According to PBE+D3, a sheet of Sb4SeS5 (remark: doubtful: it includes the strain energy of another functional's geometry) has an enthalpy of mixing from the two-dimensional end members Sb2Se3 and Sb2S3 of the same structure type of 16.01 meV per atom.